Simulation summary

| Compound | System | Method | Remark | Shortest C–host distance [Å] | CN of C |
|---|---|---|---|---|---|
| single C atom inserted into amorphous Ti$_{35}$Al$_{15}$N$_{50}$ | mean over cells, at the most stable site | r2SCAN meta-GGA | a most stable site has a host atom moved to another place, and a lower one may have been missed; a learned potential made the glass | 1.97 | 5.7 |